{"formula": "Sc2O", "sg": "#141", "xc": "PBEsol", "ρλ along the c-axis [10⁻¹⁶ Ω m²]": 15.84}